Computed values

Formula & Symmetry & Case & Method & Theoretical band gap [eV] \\
\hline
cubic CaZrF6 & Fm-3m & (001) surface, 4.3 Å film & HISS & 9.18 \\